Computed values

compound; space group; system; theory; result
Cs2PoBr6; Fm-3m; neutral V_Br center, 36-atom cell; r²SCAN; "average nearest-neighbor outward relaxation at the defect site -0.196 Å; displacement d_max of the most displaced host atom 0.196 Å"
Zr2W2C3; R-3m; (11-20) surface, 6.3 Å film; PET-OMat-S (machine-learned potential); surface energy 2.77 J m⁻²